Calculated properties

According to G0W0@r2SCAN + r2SCAN relaxation energies, niobium on the lithium site in LiNbO3-type LiTaO₃ (remark: less sure for a partly filled d or f shell; a charge may not be stable; the host's gap is unsure; not converged with the cell's size; not checked against measurements) has a transition level above valence band (+3/+2) of 4.29 eV, a transition level above valence band (+2/+1) of 4.54 eV and a transition level above valence band (-1/-2) of 4.89 eV.
At the HSE06 hybrid DFT level, As_Se defect in a free-standing 1T-SnSe₂ monolayer (remark: one charge is never the lowest in HSE06 (negative U); such values missed their lab check) shows a transition level above valence band (0/-1) of 0.80 eV, a transition level below conduction band (0/-1) of 0.72 eV and a transition level relative to the vacuum level (0/-1) of -5.78 eV.
At the HISS level, the ruthenium interstitial in zincblende GaAs (net spin 1 μB at charge +1 and 2 μB at charge 0) (remark: this method missed its lab check) shows a transition level above valence band (+1/0) of 0.69 eV and a transition level below conduction band (+1/0) of 1.03 eV.
According to HSE06 hybrid DFT, rhenium on the zirconium site in HfZrO₄ (P1̄, No. 2) (an ordered alloy) (remark: spin-orbit coupling matters here, and is left out; less sure for a partly filled d or f shell; a charge may not be stable; the host's gap may be too narrow) has a transition level above valence band (0/-1) of 4.75 eV, a transition level below conduction band (0/-1) of 0.70 eV, a transition level above valence band (-1/-2) of 4.87 eV and a transition level below conduction band (-1/-2) of 0.58 eV.
According to r2SCAN meta-GGA, aluminum on the zirconium site adjacent to tantalum on the zirconium site in baddeleyite (ZrO₂) (in its lowest form at each charge) (remark: its two charges lie on unlike sites or axes; not checked against measurements) has a transition level above valence band (0/-1) of 4.07 eV, a pressure coefficient of the transition level's height above the valence band (0/-1) of 16 meV/GPa and a pressure coefficient of the transition level's depth below the conduction band (0/-1) of -15 meV/GPa.
According to HSE06 hybrid DFT, copper on the silicon site in zincblende SiGe (an ordered alloy, net spin 1 μB at charge 0 and 0 μB at charge -1) (remark: the spin is unsure) has a transition level above valence band (0/-1) of 0.29 eV and a transition level below conduction band (0/-1) of 0.80 eV.
According to PBEsol on r2SCAN geometries, one Sr atom incorporated in the a-SiC:H network with 42% H (mean over cells' lowest sites) (remark: not checked against measurements; the glass is a bond-switching model; a charge between them is left out, as it didn't stay on the guest) has a transition level above valence band (+2/0) of 0.92 eV.
According to DD-r2SCAN, Bi on Zn's site in wurtzite ZnO (P63mc) (net spin 1 μB at charge +2 and 0 μB at charge +1) has a transition level above valence band (+2/+1) of 0.81 eV and a transition level below conduction band (+2/+1) of 2.54 eV.
According to HSE06 on r2SCAN geometries, an Ni atom inserted into amorphous Ga₂O₃ (mean over cells' lowest sites) (remark: not checked against measurements; a learned potential made the glass) has a transition level above valence band (+3/+2) of 0.35 eV.
At the HSE06 hybrid DFT level, In on Ge's site next to N on Ge's site in diamond-cubic Ge (Fd-3m) (in its lowest form at each charge) shows a transition level above valence band (0/-1) of 0.57 eV, a pressure coefficient of the transition level's height above the valence band (0/-1) of 28 meV/GPa and a pressure coefficient of the transition level's depth below the conduction band (0/-1) of 24 meV/GPa.
At the HSE06 hybrid DFT level, titanium on the boron site in BN (F4̄3m, No. 216) (net spin 0 μB at charge +1 and 1 μB at charge 0) shows a transition level above valence band (+1/0) of 3.25 eV and a transition level below conduction band (+1/0) of 2.54 eV.
According to DD-RSH-CAM, rhenium on the lithium site in ferroelectric LiNbO₃ (remark: spin-orbit coupling matters here, and is left out; less sure for a partly filled d or f shell) has a transition level above valence band (+3/+2) of 4.60 eV, a transition level below conduction band (+3/+2) of 1.59 eV, a transition level above valence band (+2/0) of 4.87 eV and a transition level below conduction band (+2/0) of 1.32 eV.
According to DD-PBE0 on r2SCAN geometries, an extra Mo atom in amorphous TeO2 (mean over cells' lowest sites) (remark: not checked against measurements; a learned potential made the glass; a charge between them is left out, as it didn't stay on the guest) has a transition level above valence band (+3/0) of 2.20 eV.
At the G0W0@r2SCAN + r2SCAN relaxation energies level, the carbon interstitial in β-Ga₂O₃ (remark: a lower state may be missing; the host's gap may be too narrow; not converged with the cell's size; not checked against measurements) shows a transition level above valence band (0/-1) of 4.15 eV and a transition level above valence band (-1/-2) of 4.03 eV.
According to DD-RSH-CAM, yttrium on the barium site in rhombohedral BaTiO₃ (remark: not converged with the cell's size; this method missed its lab check) has a transition level above valence band (+1/0) of 3.89 eV and a transition level below conduction band (+1/0) of 1.30 eV.
According to r2SCAN with HSE06 band edges, W on In's site in InAl3As4 (P-43m) (an ordered alloy) (remark: spin-orbit coupling matters here, and is left out; less sure for a partly filled d or f shell) has a transition level above valence band (+1/0) of 1.38 eV, a transition level below conduction band (+1/0) of 0.77 eV, a transition level above valence band (0/-1) of 1.97 eV and a transition level below conduction band (0/-1) of 0.19 eV.